Crystal  System  Theory  Remark  Closest Al-Mo approach [angstrom]  Minimum Al-Al internuclear distance [angstrom]  Bader charge on the aluminum solute [e]  Expansion normal to the boundary relative to the clean boundary [angstrom]
Al-doped Σ3 (110) twist grain boundary of bcc Mo  substitutional at Mo site, 4.75 solute atoms/nm²  r²SCAN  the solute's site lies off the boundary plane  2.68  2.73  0.94  -0.04